Computed values

[DFT-r2SCAN] LT-zirconium molybdate, +2% uniaxial strain along [001] (remark: without LO-TO splitting): highest optical phonon frequency at Γ = 1013 1/cm
[PET-MAD-S 1.6 (machine-learned potential)] ordered In0.5Ga0.5Sb0.75As0.25 (space group P3m1, #156): bulk modulus K = 47 GPa
[optB86b-vdW] ordered Zr0.5Ti1.5N (space group Imma, #74), at 8 GPa: density of states N(E) averaged over approximately E_F ± 0.4 eV = 0.532 states/eV per atom
[HSE12s] Zn4AuCu (space group P4/mmm, #123): density of states N(E) averaged over approximately E_F ± 0.2 eV = 0.180 states/eV per atom
[DFT-r2SCAN] zinc aluminum telluride (ZnAl2Te4) (space group P-42m, #111): calculated band-gap energy = 1.99 eV
[DFT-PBEsol] Zr2MoAu (space group Fm-3m, #225): elastic constant C44 = 67.96 GPa, polarization-averaged intraband plasma energy = 4.935 eV, direction-averaged resistivity scaling figure of merit (ρ_0λ) = 9.627 10⁻¹⁶ Ω m², Poisson's ratio (Voigt–Reuss–Hill average) = 0.354, longitudinal acoustic velocity (polycrystalline average) = 4.677 km s⁻¹, transverse sound velocity v_t of the polycrystalline aggregate = 2.224 km s⁻¹
[r2SCAN+rVV10+SOC] Tl2Pb2S3 (space group C2/m, #12), +2% biaxial strain in the (001) plane, other dimensions held: energy relative to the unstrained structure = 6.110 meV per atom, mean biaxial stress (tension positive) = 1.692 GPa
[DFT-HSE06] Cs2TlInCl4 (space group P2/m) (remark: without LO-TO splitting): highest optical phonon frequency at Γ = 137 1/cm
[HSE06+D3] Sr2TeI2 (space group P-3m1, #164), +2% biaxial strain in the (0001) plane: lowest q = 0 optical phonon frequency ν_opt (minus sign if imaginary) = 41.95 1/cm
[HISS] ZnPt2In (space group Pmm2, #25) (remark: without LO-TO splitting): highest optical phonon frequency at Γ = 195 1/cm
[DFT-r2SCAN] Ag2SiSe3 (space group C2/c, #15): electron band mass = 0.11 m_e
[DFT-r2SCAN] ordered AlP0.25As0.75 (space group Amm2, #38), at 2 GPa (remark: without LO-TO splitting): highest optical phonon frequency at Γ = 419 1/cm
[DFT-PBEsol] Pt4Pd (space group R-3m, #166): formation energy from the elements = -0.02 eV per atom
[MACE-MPA-0 (machine-learned potential)] BaLaNi2Ru2Ge4 (space group C222, #21): formation energy from the elements = -0.52 eV per atom
[DFT-PBEsol] Ta2Ti2Ru (space group I4/mmm, #139): lowest q = 0 optical phonon frequency ν_opt (minus sign if imaginary) = 96.73 1/cm
[DFT-r2SCAN] BeHF (space group I212121, #24), -3% biaxial strain in the (100) plane, other dimensions held (remark: without LO-TO splitting): highest optical phonon frequency at Γ = 2054 1/cm